First-principles data

formula	space group	case	theory	Weiss temperature θ from exchange constants fitted to HSE06 spin-configuration energies [K]
Ni2O4Zn	I41/amd, #141	transition: Curie	HSE06 fit to orders	5